Task: estimate the r2SCAN+rVV10 result for bis(ethylcyclopentadienyl)ruthenium adsorbed on a full inhibitor layer of butyl(dimethylamino)dimethylsilane (bound by SiMe2(nBu)(NMe2) → SiC8H20N* + ½ H2; 1.9 per nm²) on bare Ru(0001) (1.57 nm² cell).
Answer: nearest molecule-to-inhibitor H-H distance 2.09 Å, height of the precursor Ru atom above the topmost heavy atom of the undisturbed layer 0.4 Å and sum of the Bader net atomic charges over the adsorbed molecule 0.00 e

Q: What does r2SCAN+rVV10 give for tricarbonyl(trimethylenemethane)ruthenium adsorbed on a full inhibitor layer of aniline (bound by aniline → C6H6N* + H*; 2.7 per nm²) on amorphous Al2O3 with no terminating surface groups (cell footprint 1.11 nm²) (remark: one patch of a glass that a learned potential made)?
A: The nearest molecule-to-inhibitor H-H distance is 1.99 Å, the height of the precursor Ru atom above the topmost heavy atom of the undisturbed layer is -0.4 Å and the sum of the Bader net atomic charges over the adsorbed molecule is -0.04 e.